First-principles data

Within DD-r2SCANH with spin-orbit coupling, Al5Zn4Mg6Na5S20 (space group Cm) is found to have an excess of the least direct gap over the band gap by DD-r2SCANH of 0.00 eV.

Within DD-r2SCANH with spin-orbit coupling, YBiHf2O8 (space group P-1) is found to have an excess of the least direct gap over the band gap by DD-r2SCANH of 0.08 eV.

Zn8TeSe2S5 (space group P1) was studied in DD-r2SCANH with spin-orbit coupling, where its excess of the least direct gap over the band gap by DD-r2SCANH equals 0.00 eV.

Within DD-r2SCANH with spin-orbit coupling, AlBeCuSi2S7 (space group P31) is found to have an excess of the least direct gap over the band gap by DD-r2SCANH of 0.00 eV.